O₂ on Nb(110) precovered with 3/4 ML O / HSE06 (VASP) / E_act (O₂ diss.) 0.031 eV / O₂ dissociative adsorption energy E_ads -7.14 eV / work function prior to adsorption of O₂ 5.45 eV
O₂ on clean Ag(111) / the mean of r2SCAN and BEEF-vdW / E_act (O₂ diss.) 0.90 eV / O₂ dissociative adsorption energy E_ads -0.474 eV / work function prior to adsorption of O₂ 4.55 eV
O2 on Co(0001), with oxygen at 3/8 ML, away from the pair / the mean of r2SCAN and BEEF-vdW / E_act (O₂ diss.) 0.00 eV / O₂ dissociative adsorption energy E_ads -2.50 eV / work function prior to adsorption of O₂ 6.26 eV
O₂ on a Pt(111)-supported Ru monolayer precovered with 1/4 ML of oxygen / BEEF-vdW (Quantum ESPRESSO) / E_act (O₂ diss.) 0.00 eV / O₂ dissociative adsorption energy E_ads -4.75 eV / work function prior to adsorption of O₂ 5.52 eV
O₂ on an O-precovered, Ir(111)-supported Au monolayer (3/8 ML O, remote from the pair) / PET-MAD (a learned potential) / E_act (O₂ diss.) 0.00 eV / O₂ dissociative adsorption energy E_ads -2.03 eV
O₂ on Ru(0001) precovered with 1/4 ML O / PET-MAD (a learned potential) / E_act (O₂ diss.) 0.00 eV / O₂ dissociative adsorption energy E_ads -6.54 eV
O2 on a monolayer of Os on Ni(111) at +7% strain, with oxygen at 3/4 ML / BEEF-vdW (Quantum ESPRESSO) / E_act (O₂ diss.) 0.84 eV / O₂ dissociative adsorption energy E_ads -2.41 eV
O₂ on a one-atom-thick Os overlayer on Re(0001) (strained by -4.8%, O adatoms at 3/4 ML) / PET-MAD (a learned potential) / E_act (O₂ diss.) 0.00 eV / O₂ dissociative adsorption energy E_ads -3.85 eV
O₂ on a one-atom-thick Re overlayer on Ru(0001) (strained by -3%, O adatoms at 3/4 ML) / PET-MAD (a learned potential) / E_act (O₂ diss.) 0.00 eV / O₂ dissociative adsorption energy E_ads -6.87 eV
O2 on a monolayer of Re on Ir(111) at -3% strain, with oxygen at 3/4 ML / PET-MAD (a learned potential) / E_act (O₂ diss.) 0.00 eV / O₂ dissociative adsorption energy E_ads -6.95 eV
O2 on a monolayer of Cu on Ir(111), with oxygen at 1/4 ML / PET-MAD (a learned potential) / E_act (O₂ diss.) 0.00 eV / O₂ dissociative adsorption energy E_ads -3.71 eV
O₂ on an Au(111)-supported Pt monolayer precovered with 1/4 ML of oxygen / PET-MAD (a learned potential) / E_act (O₂ diss.) 0.00 eV / O₂ dissociative adsorption energy E_ads -3.54 eV